Computed values

Ca2SnGeTe4 (P2/m)
functional: DFT-PBEsol
transverse speed of sound in a polycrystal: 2.231 km/s
elastic Debye temperature: 236.8 K

Mg2CdHgZnTe5 (Cm)
functional: DFT-r2SCAN
transverse speed of sound in a polycrystal: 1.695 km/s
elastic Debye temperature: 176.0 K

calcium lead gallium oxide CaPb3Ga4O10 (P1, #1)
functional: MACE-MPA-0+D3(BJ) (machine-learned potential)
transverse speed of sound in a polycrystal: 2.395 km/s
elastic Debye temperature: 335.3 K

barium strontium calcium selenide Ba2SrCaSe4 (Cmmm, #65)
functional: DFT (LDA)
transverse speed of sound in a polycrystal: 2.378 km/s
elastic Debye temperature: 251.5 K